compound & system & method & forming H-H bond distance [Å] & Mayer bond-order index for the developing H-H bond \\
\hline
transition state of the gas-phase protolysis TaH2(CH3O)Cp2 + CH3OH → TaH(CH3O)2Cp2 + H2 & on the singlet potential energy surface & ωB97X-D3(BJ) & 1.00 & 0.38 \\